Y<sub>2</sub>Pt<sub>3</sub>PdZn<sub>2</sub> (P3m1) | HSE06 (remark: doubtful: it includes the strain energy of another functional's geometry) | formation enthalpy: -1.08 eV/atom
InAl<sub>4</sub>BAs<sub>6</sub> (P3m1) | PBEsol | formation enthalpy: -0.19 eV/atom
CdPb<sub>3</sub>Sn<sub>2</sub>Se<sub>4</sub>Te<sub>2</sub> (C2) | HSE06 | formation enthalpy: -0.47 eV/atom
Ba2SrAl2MoO9 (P-3m1) | r2SCAN+D3(BJ)-ATM | formation enthalpy: -3.04 eV/atom
BaAg2Te2 (I4/mmm) | PBEsol | formation enthalpy: -0.75 eV/atom
Sc<sub>5</sub>Al<sub>3</sub>N<sub>8</sub> (Pmmm) | HSE06 | formation enthalpy: -1.68 eV/atom
WO<sub>3</sub> (Pbcm) | HSE06 | formation enthalpy: -2.12 eV/atom [measured: WO3 (P21/c): formation enthalpy -200 kcal/mol, or -2.17 eV/atom]
RbAg<sub>2</sub>H<sub>2</sub>F (I4/mmm) | TM | formation enthalpy: -0.40 eV/atom
SrCO<sub>3</sub> (R3m) | PBEsol | formation enthalpy: -2.34 eV/atom [measured: SrCO3 (Pnma): formation enthalpy -1220.1 kJ/mol (298 K)]
NaInSe<sub>2</sub> (C2) | LDA (remark: doubtful: it includes the strain energy of another functional's geometry) | formation enthalpy: -0.75 eV/atom
Au2ZnGeS4 (I-4) | PET-MAD-S 1.6 (machine-learned potential) | formation enthalpy: -0.32 eV/atom
Hf<sub>4</sub>N<sub>4</sub>At<sub>3</sub>Br (Fmm2) | HSE06+D3(BJ) | formation enthalpy: -1.68 eV/atom
Sc4Te5Se (C2) | OFR2 | formation enthalpy: -1.38 eV/atom
InGaSb<sub>2</sub>O<sub>8</sub> (P-1) | GAM (remark: doubtful: it includes the strain energy of another functional's geometry) | formation enthalpy: -1.41 eV/atom
CsAuZnTe<sub>2</sub> (Cmme) | BEEF-vdW | formation enthalpy: -0.64 eV/atom
AuInS2 (P-4m2) | LDA | formation enthalpy: -0.35 eV/atom